Calculated properties

[r2SCAN meta-GGA] B6C [R-3m]: net magnetization = 0.00 μB per atom
[r²SCAN+U] Cu2FeSc2O6 [P2/m]: net magnetization = 0.00 μB per atom